## rutile GeO2 (P42/mnm), Fe on Ge's site, charge +1, spin 3/2, about D2h symmetry, nucleus: Fe with 6 O at 1.84 to 1.88 Å, part of the defect and with the most spin
PBEsol on HSE06 geometries results
remark: transition-metal guests' couplings missed their lab check; not a gapped ground state in this method; the orbital term is left out, and may be large
A_iso(⁵⁷Fe): -11.9 MHz
⁵⁷Fe dipolar hyperfine parameter A_dip (A∥ = A_iso + 2A_dip): -0.57 MHz

## hexagonal lanthana (P3̄m1, no. 164), Fe atom occupying a La lattice site (FeLa), charge +3, spin 2, about C1 symmetry, nucleus: Fe with 4 O at 1.70 to 1.73 Å, part of the defect and with the most spin
r2SCAN on HSE06 geometries results
remark: transition-metal guests' couplings missed their lab check; this charge is never the stable one; a lower, rearranged state exists; the orbital term is left out, and may be large
A_iso(⁵⁷Fe): -8.87 MHz
⁵⁷Fe dipolar hyperfine parameter A_dip (A∥ = A_iso + 2A_dip): -1.37 MHz

## gallium(III) nitride (GaN), Ca atom occupying a Ga lattice site paired with a Fe atom occupying a Ga lattice site (CaGa–FeGa), charge -1, spin 5/2, about Cs symmetry, nucleus: Fe with 4 N at 1.89 to 2.00 Å, part of the defect and with the most spin
r2SCAN on HSE06 geometries results
remark: transition-metal guests' couplings missed their lab check; the orbital term is left out, and may be large
A_iso(⁵⁷Fe): -10.7 MHz
⁵⁷Fe dipolar hyperfine parameter A_dip (A∥ = A_iso + 2A_dip): -0.31 MHz